First-principles data

Calculations on Ba5OS4 (R-3m, #166) with r²SCAN yield an elastic shear modulus of 23 GPa and a modulus of elasticity of 58 GPa.
With r²SCAN, we obtain for half-Heusler LiGaSi an elastic shear modulus of 56 GPa and a modulus of elasticity of 130 GPa.
Calculations on CoRh (P4/mmm, #123) with r²SCAN yield an elastic shear modulus of 95 GPa and a modulus of elasticity of 250 GPa.
With r2SCAN+rVV10, we obtain for Ge2Te3 (P-31m, #162) an elastic shear modulus of 13 GPa and a modulus of elasticity of 35 GPa.
With GGA-PBEsol, we obtain for HfZr3C2 (P-3m1) an elastic shear modulus of 57.4 GPa and a modulus of elasticity of 149 GPa.
Calculations on PbZrO4 (P2/c, #13) with r²SCAN yield an elastic shear modulus of 61 GPa and a modulus of elasticity of 161 GPa.
Calculations on SrMnF5 (C2/c, #15) with r2SCAN+U yield an elastic shear modulus of 21 GPa and a modulus of elasticity of 58 GPa.
With r2SCAN+U, we obtain for MgMnO3 (R-3) an elastic shear modulus of 103 GPa and a modulus of elasticity of 260 GPa.
With r²SCAN, we obtain for Sc3Al (P6_3/mmc, #194) an elastic shear modulus of 45 GPa and a modulus of elasticity of 111 GPa.
Calculations on ordered Sr0.5Ca0.5O2 (C2, #5) with r²SCAN yield an elastic shear modulus of 39.2 GPa and a modulus of elasticity of 102 GPa.
Calculations on MgScAlO4 (R3m) with r²SCAN yield an elastic shear modulus of 81 GPa and a modulus of elasticity of 211 GPa.
Calculations on MnCoAl2 (P4/mmm, #123) with r²SCAN yield an elastic shear modulus of 101 GPa and a modulus of elasticity of 235 GPa.
Calculations on hexagonal ZrO with r²SCAN yield an elastic shear modulus of 127 GPa and a modulus of elasticity of 317 GPa.
With r2SCAN+U, we obtain for CsMnCrF6 (Imma) an elastic shear modulus of 26 GPa and a modulus of elasticity of 67 GPa.
Calculations on Co9Ge4B2 (I-42m, #121) with r²SCAN yield an elastic shear modulus of 94 GPa and a modulus of elasticity of 245 GPa.
With r²SCAN, we obtain for Y3Ni4As4 (Immm, #71) an elastic shear modulus of 66 GPa and a modulus of elasticity of 169 GPa.
Calculations on Cs4SiS4 (P4_2/nmc, #137) with r²SCAN yield an elastic shear modulus of 6 GPa and a modulus of elasticity of 17 GPa.
With r²SCAN, we obtain for ErNiGeSi2 (Cmmm, #65) an elastic shear modulus of 81 GPa and a modulus of elasticity of 199 GPa.
Calculations on Ni5GaAs (P4/mmm, #123) with r²SCAN yield an elastic shear modulus of 85 GPa and a modulus of elasticity of 222 GPa.
Calculations on ZrNiBi (F-43m, #216) with r²SCAN yield an elastic shear modulus of 45 GPa and a modulus of elasticity of 120 GPa.
With r²SCAN, we obtain for BaPt2S3 (P41212) an elastic shear modulus of 13 GPa and a modulus of elasticity of 37 GPa.
Calculations on Fe3Pd13 (P4/mmm, #123) with r²SCAN yield an elastic shear modulus of 66 GPa and a modulus of elasticity of 178 GPa.
Calculations on MgAgBi (F-43m, #216) with r2SCAN+rVV10 yield an elastic shear modulus of 18 GPa and a modulus of elasticity of 49 GPa.
Calculations on CsAlO2 (Fd-3m) with r²SCAN yield an elastic shear modulus of 53 GPa and a modulus of elasticity of 137 GPa.
Calculations on HfB2O5 (P21/c) with r²SCAN yield an elastic shear modulus of 147 GPa and a modulus of elasticity of 367 GPa.
Calculations on Gd2CoSn4 (Pnma) with r²SCAN yield an elastic shear modulus of 42 GPa and a modulus of elasticity of 107 GPa.
When NaAlSiO4 (nepheline, P63) is measured, the shear modulus is 28.2 GPa (natural mineral, Southeast Tuva) and the Young's modulus is 77.4 GPa (natural mineral, Vishnevya Mts). Calculations on low carnegieite (NaAlSiO4) with r2SCAN+rVV10 yield an elastic shear modulus of 37 GPa and a modulus of elasticity of 93 GPa.
Calculations on Ta2Ni3Ga (P6_3/mmc, #194) with r²SCAN yield an elastic shear modulus of 95 GPa and a modulus of elasticity of 249 GPa.
Calculations on Mn6Co6Ga3Ge (R3m) with r²SCAN yield an elastic shear modulus of 84 GPa and a modulus of elasticity of 211 GPa.
With r2SCAN+U, we obtain for LiFe8O12 (P1, #1) an elastic shear modulus of 71 GPa and a modulus of elasticity of 187 GPa.
Calculations on La4Mo2O11 (P4_2/n, #86) with r²SCAN yield an elastic shear modulus of 59 GPa and a modulus of elasticity of 154 GPa.
Calculations on brannerite-type MnV2O6 with r2SCAN+U+rVV10 yield an elastic shear modulus of 55 GPa and a modulus of elasticity of 141 GPa.